Calculated properties

antifluorite rubidium selenide by r2SCAN+rVV10 => net magnetization 0.00 μB/atom